Computed values

formula & space group & system & theory & remark & result \\
\hline
[Ru(SO$_4$)$_2$(OH)(H$_2$O)$_3$]²⁻ dianion in the aqueous phase & - & octahedral, doublet, ligand bound by 2 sulfuryl O; ligand, in any protonation state: sulfate & B3LYP-D4/C-PCM with 12 explicit outer waters & - & mean bond length from Ru to the ligand's sulfuryl O 2.077 Å; mean bond length from Ru to hydroxide 1.945 Å; mean bond length from Ru to water 2.108 Å; number of hydrogen bonds donated to the outer waters 3; number of hydrogen bonds accepted from the outer waters 12 \\
clean Re(0001) surface & - & surface Re atom (bonded to 9 Re, and to N of the adsorbate; 0.1 Å above the adsorbate-free surface's top heavy atom; one of 2 alike) beside the adsorbed product of the step SiMe3(NMe2) → SiMe3* + NMe2*, surface concentration Γ = 0.95 nm⁻² & r2SCAN+rVV10 & the product may have lower forms & shortest bond length Re-Re 2.63 Å; longest bond length Re-Re 2.80 Å; bond length Re-N (to the adsorbate) 2.19 Å \\
the reaction Ir(MeCp)(chd)(g) + 27/2 O2(g) → Ir(s) + 12 CO2(g) + 9/2 H2(g) + 3 H2O(g) & - & chd: 1,3-cyclohexadiene & r2SCAN+rVV10//rev-vdW-DF2 & this method missed its lab check, putting depositions too far uphill & electronic reaction energy -54.37 eV; reaction free energy with each gas at 1 bar (200 °C) -57.56 eV; reaction free energy with each gas at 1 bar (300 °C) -58.14 eV; reaction free energy with each gas at 1 bar (400 °C) -58.73 eV \\
amorphous InGaZnO$_4$ slab bearing 6.9 OH per square nanometer of surface & - & band of the Ga-O stretch of O bonded to Ga and Mo (mixed with the Mo-O stretch of O bonded to Ga and Mo; one mode per cell) at the reacting site before the step O-H* + O-MoO2Cl* → (O)2MoO2* + HCl (earlier: MoO2Cl2 binds at O-H and loses Cl as HCl), cell area 1.2 nm² & DFT-PBEsol & such values missed their lab check in r2SCAN+rVV10; one small patch, and a learned potential made the glass; less sure, as it couples to atoms that were held & harmonic wavenumber 464 cm-1 \\
a free-standing (101) film of 6 cation layers cut from tetragonal (P42/nmc) ZrO2 & - & indexed on a 3.6 × 3.6 × 5.2 Å cell, with 2 H2O taken up on each face, doped with 1 Si for Zr per 45 Å² cell, dopants in the middle layers & r2SCAN+rVV10 & not checked against measurements & mean change on doping in the bond vectors of cation layer 1 (counted from the surface, mean of both faces) 0.05 Å; mean change on doping in the bond vectors of cation layer 2 (counted from the surface, mean of both faces) 0.12 Å; mean change on doping in the bond vectors of cation layer 3 (counted from the surface, mean of both faces) 0.23 Å \\
ruthenium & P6$_3$/mmc, #194 & pair of an off-centre F in a vacant Ru site and a substitutional S on the Ru site, 3.62 Å pair in a 96-site cell, parent sites 3.79 Å apart, no host atom common to both first shells, F–Ru coordination number 3 & RPBE on rescaled r2SCAN geometries & the same calculation in r2SCAN missed its lab check on indium's pairs in Cu and Ag; may include binding to the vacancy beside F; the interaction reaches far, so further shells and periodic images may matter & binding energy (positive if they attract) 0.232 eV \\
MoSSe bilayer sliding from AbA BcB to AbA CaC stacking, lower layer S-Mo-Se and upper layer Se-Mo-S from the bottom & - & biaxially strained by +4%, stacking written from the bottom layer up, anion sites capitalized & rev-vdW-DF2 & not checked against measurements; sensitive to the choice of valence shells & energy of a shear domain wall (Frenkel-Kontorova model) 0.845 eV/nm; energy of a tensile domain wall (Frenkel-Kontorova model) 1.367 eV/nm; width of a tensile domain wall (Frenkel-Kontorova model) 5.38 nm \\
missing O atom near the SiO$_2$-on-4H-SiC interface on the polar faces (model 3) & - & 4.4 Å from the C-face 4H-SiC (000$\bar{1}$) interface (interface 2) into the amorphous SiO$_2$, bonded to 2 Si & DFT (r2SCAN) & one site in one model; a metastable level in HSE06; the same calculation in HSE06 missed its lab check & transition level above valence band of 4H-SiC (+2/+1) 0.06 eV \\
CuCl(110) slab & - & ligand transfer Cl* + BBr3 → Br* + BClBr2, which hands Br to a top Cu atom (originally bonded to 3 Cl), 1.60 nm² surface cell & ωB97M-V//r2SCAN+rVV10 & not checked against measurements; the whole slab distorted, so it may not be the real surface & adsorption energy before reaction (negative if bound) -0.61 eV; reaction energy (from the separated reactants to the adsorbed products, before desorption) 0.12 eV; reaction energy (from the separated reactants to the separated products, in the surface's lowest form found) -0.36 eV \\
extra O atom at an interstitial site near the amorphous HfO$_2$/amorphous InGaZn$_4$O$_7$ interface & - & 0.5 Å into the amorphous InGaZn4O7 from interface 1, bonded to 1 Ga + 1 In + 2 Zn at charge 0, bonded to 1 Ga + 1 In + 2 Zn at charge -2 & hybrid DFT (HSE06) & one site in one model; a metastable level; the glass itself may hold the carrier; includes a wider rearrangement of the stack; the defect moves or rebonds away from this site; this method missed its lab check; includes rebonding & vertical level above valence band of amorphous InGaZn4O7 (charge -2 to -1) 0.49 eV; relaxation energy after the vertical transition (charge -2 to -1) 1.15 eV; mass-weighted displacement ΔQ between the charge states (-1/-2) 7.1 amu^½ Å \\
gaseous IrO3 & - & name: iridium trioxide & binary-encounter-Bethe (BEB) theory on G0W0 levels//ωB97X-D3(BJ) & not checked against measurements & total electron-impact ionization cross section at 12 eV 0.0581 Å²; total electron-impact ionization cross section at 15 eV 0.674 Å²; total electron-impact ionization cross section at 20 eV 2.44 Å²; total electron-impact ionization cross section at 30 eV 5.29 Å²; total electron-impact ionization cross section at 50 eV 8.05 Å²; total electron-impact ionization cross section at 70 eV 8.98 Å² \\
gaseous InMe2(iBu) & - & name: isobutyldimethylindium & G0W0@ωB97X-D3(BJ)//ωB97X-D3(BJ) & - & binding energy of occupied level 1 (counted from the highest, with levels of like energy grouped) 8.8 eV \\